Simulation summary

compound, system, theory, remark, result
a-SiO2 surface terminated by 4.1 Si-CH3 nm⁻², "reaction Ru(tmm)(CO)3 → Ru(tmm)(CO)2* + CO (Ru(tmm)(CO)3 = tricarbonyl(trimethylenemethane)ruthenium), 1.45 nm² supercell, gas pressure 10 Pa", transition-state theory on ωB97M-V//r2SCAN+rVV10, r2SCAN+rVV10 missed its lab check on sticking probabilities; may include the release of crowding strain; one patch of a glass that a learned potential made; the saddle may be that of another motion; the slab may have a lower form, "log10 of the net turnover frequency in s⁻¹ at 150 °C, neglecting competing reactions -11.4; log10 of the net turnover frequency in s⁻¹ at 250 °C, neglecting competing reactions -8.9; log10 of the net turnover frequency in s⁻¹ at 350 °C, neglecting competing reactions -7.1; log10 of the net turnover frequency in s⁻¹ at 450 °C, neglecting competing reactions -5.8"
a-Si3N4 slab terminated by NH2 (4.3 nm⁻²) and NH (4.3 nm⁻²), "reaction N-H* + Hf(NMe2)4 → N-Hf(NMe2)3* + HNMe2 (Hf(NMe2)4 = tetrakis(dimethylamido)hafnium) at a full inhibitor layer of HCOOH (bound by HCOOH + NH2* → CHO2* + NH3; 4.3 per nm²), 1.16 nm² supercell, gas pressure 10 Pa", transition-state theory on optB88-vdW//r2SCAN+rVV10, not checked against measurements; an unconfirmed saddle; its edge-sharing tetrahedra may be unusually reactive; one patch of a glass that a learned potential made; the separated products may be too high; the slab has a lower form; with estimated vibrations, "log10 of the net turnover frequency in s⁻¹ at 150 °C, neglecting competing reactions 2.3; log10 of the net turnover frequency in s⁻¹ at 250 °C, neglecting competing reactions 1.0; log10 of the net turnover frequency in s⁻¹ at 350 °C, neglecting competing reactions 0.1"